| compound | symmetry | system | method | minimum optical phonon frequency ω_min at the Γ point (imaginary modes negative) [1/cm] |
|---|---|---|---|---|
| CdZnO2 | P-4m2 | - | DFT (PBEsol) | 93.17 |
| antiperovskite La3AlN | Pm-3m | at 1 GPa | DFT (PBE) | 76.19 |